Computed values

compound & space group & system & theory & result \\
\hline
ScNbNi2Sn2 & I-42d & temperature: 300, grain: 20 & Boltzmann equation in r2SCAN+rVV10 & average κL at 300 K (BTE, r2SCAN) 13.10 W/m·K; lattice contribution to the thermal conductivity along the least conducting axis at 300 K, calculated by solving the BTE with the r²SCAN functional 12.54 W/m·K; lattice thermal conductivity anisotropy ratio κ_max/κ_min at 300 K (BTE, r2SCAN) 1.07; average phonon broadening relative to mode frequency at 300 K from the BTE with the r2SCAN functional 0.60 %; wave-like tunneling fraction of the lattice thermal conductivity at 300 K from the Boltzmann transport equation with r2SCAN 3.00 %; direction-averaged lattice thermal conductivity κL for 20 nm grains at 300 K from dispersion-corrected r2SCAN 4.06 W/m·K \\
La2MgGeO6 & P2_1/c & temperature: 300 & Boltzmann equation in r2SCAN & average κL at 300 K (BTE, r2SCAN) 3.61 W/m·K; smallest principal value of the lattice thermal conductivity tensor at 300 K calculated with the r²SCAN functional 2.79 W/m·K; lattice thermal conductivity anisotropy ratio κ_max/κ_min at 300 K (BTE, r2SCAN) 1.47; average phonon broadening relative to mode frequency at 300 K from the BTE with the r2SCAN functional 2.67 %; wave-like tunneling fraction of the lattice thermal conductivity at 300 K from the Boltzmann transport equation with r2SCAN 13.18 % \\
ordered Mg0.5Hg0.5Te & I-42d & temperature: 300 & Boltzmann equation in r2SCAN+rVV10 & average κL at 300 K (BTE, r2SCAN) 0.70 W/m·K; lattice contribution to the thermal conductivity along the least conducting axis at 300 K, calculated by solving the BTE with the r²SCAN functional 0.68 W/m·K; lattice thermal conductivity anisotropy ratio κ_max/κ_min at 300 K (BTE, r2SCAN) 1.08; average phonon broadening relative to mode frequency at 300 K from the BTE with the r2SCAN functional 5.00 %; wave-like tunneling fraction of the lattice thermal conductivity at 300 K from the Boltzmann transport equation with r2SCAN 12.00 % \\
Mg2CdTe3 & Imm2 & temperature: 300 & Boltzmann equation in r2SCAN+rVV10 & average κL at 300 K (BTE, r2SCAN) 5.42 W/m·K; lattice contribution to the thermal conductivity along the least conducting axis at 300 K, calculated by solving the BTE with the r²SCAN functional 4.90 W/m·K; lattice thermal conductivity anisotropy ratio κ_max/κ_min at 300 K (BTE, r2SCAN) 1.27; average phonon broadening relative to mode frequency at 300 K from the BTE with the r2SCAN functional 1.21 %; wave-like tunneling fraction of the lattice thermal conductivity at 300 K from the Boltzmann transport equation with r2SCAN 1.02 % \\
ordered MgTe0.8S0.2 & I-4 & temperature: 300 & Boltzmann equation in r2SCAN+rVV10 & average κL at 300 K (BTE, r2SCAN) 7.72 W/m·K; lattice contribution to the thermal conductivity along the least conducting axis at 300 K, calculated by solving the BTE with the r²SCAN functional 7.05 W/m·K; lattice thermal conductivity anisotropy ratio κ_max/κ_min at 300 K (BTE, r2SCAN) 1.14; average phonon broadening relative to mode frequency at 300 K from the BTE with the r2SCAN functional 0.89 %; wave-like tunneling fraction of the lattice thermal conductivity at 300 K from the Boltzmann transport equation with r2SCAN 0.95 % \\
ZnGa2GeN4 & Pmn2_1 & temperature: 300, grain: 20 & Boltzmann equation in r2SCAN & average κL at 300 K (BTE, r2SCAN) 92.23 W/m·K; lattice contribution to the thermal conductivity along the least conducting axis at 300 K, calculated by solving the BTE with the r²SCAN functional 88.46 W/m·K; lattice thermal conductivity anisotropy ratio κ_max/κ_min at 300 K (BTE, r2SCAN) 1.11; average phonon broadening relative to mode frequency at 300 K from the BTE with the r2SCAN functional 0.45 %; wave-like tunneling fraction of the lattice thermal conductivity at 300 K from the Boltzmann transport equation with r2SCAN 0.25 %; direction-averaged κL (r2SCAN, 300 K, 20 nm grains) 9.63 W/m·K \\
wadeite-type Rb2ZrSi3O9 & - & temperature: 300 & Boltzmann equation in r2SCAN & average κL at 300 K (BTE, r2SCAN) 1.72 W/m·K; smallest principal value of the lattice thermal conductivity tensor at 300 K calculated with the r²SCAN functional 1.60 W/m·K; lattice thermal conductivity anisotropy ratio κ_max/κ_min at 300 K (BTE, r2SCAN) 1.24; average phonon broadening relative to mode frequency at 300 K from the BTE with the r2SCAN functional 3.32 %; wave-like tunneling fraction of the lattice thermal conductivity at 300 K from the Boltzmann transport equation with r2SCAN 28.12 % \\
Cu2CdSiTe2Se2 & C2 & temperature: 300 & Boltzmann equation in r2SCAN & average κL at 300 K (BTE, r2SCAN) 3.35 W/m·K; lattice contribution to the thermal conductivity along the least conducting axis at 300 K, calculated by solving the BTE with the r²SCAN functional 3.01 W/m·K; lattice thermal conductivity anisotropy ratio κ_max/κ_min at 300 K (BTE, r2SCAN) 1.17; average phonon broadening relative to mode frequency at 300 K from the BTE with the r2SCAN functional 2.56 %; wave-like tunneling fraction of the lattice thermal conductivity at 300 K from the Boltzmann transport equation with r2SCAN 2.54 % \\